* LiAg4F5 (No. 87): SevenNet-0+D3(BJ) (machine-learned potential) lowest optical phonon at the zone centre (negative if imaginary) -35.50 cm⁻¹
* CaAl2La (No. 225): vdW-DF-cx calculated band gap 0.00 eV
* CdZn3SeTeS2 (Amm2): HSE06 mean distance from S to its 4 nearest neighbours 2.436 Å
* Hf5Si (No. 155), keeping the Ti5Si lattice: HSE06 (remark: without LO-TO splitting) highest zone-center phonon frequency 445 cm⁻¹
* SrAl2Ge2O8 (No. 147): AK13 (remark: doubtful) hole mass (harmonic mean over directions) 8.302 m_e
* PbF3 (Fm-3m): SCAN+rVV10 formation energy -2.19 eV per atom
* LaPdP (P-6m2): PBEsol elastic constant C13 64.56 GPa, elastic constant C33 155.2 GPa, elastic constant C44 43.67 GPa, Drude plasma energy (mean over directions) 2.462 eV, Drude plasma energy (in the basal plane) 2.618 eV, Drude plasma energy (along c) 2.115 eV
* ordered Ni5Sn0.5Si0.5 (No. 12): PET-OMat-S (machine-learned potential) transverse speed of sound in a polycrystal 2.744 km/s, elastic Debye temperature 406.9 K
* Cs2Ag2HfSe4 (No. 21): rev-vdW-DF2 (remark: doubtful) hole mass (harmonic mean over directions) 1.032 m_e
* RuCuGa2 (No. 123): PBEsol (remark: without LO-TO splitting) highest zone-center phonon frequency 248 cm⁻¹
* K2AsBr5 (No. 5): MACE-MPA-0 (machine-learned potential) formation energy -1.26 eV per atom
* Sc2O3 (No. 148): PET-OMAD-S (machine-learned potential) shear modulus (Hill average) 77.08 GPa, Young's modulus (Hill average) 196.1 GPa, elastic constant C11 311.1 GPa, elastic constant C12 123.5 GPa, elastic constant C13 74.33 GPa, elastic constant C33 185.5 GPa [measured: Sc2O3 (Ia-3): Young's modulus = 225 GPa (ceramic); Sc2O3 (cubic, Ia-3): shear modulus = 90 GPa (293 K)]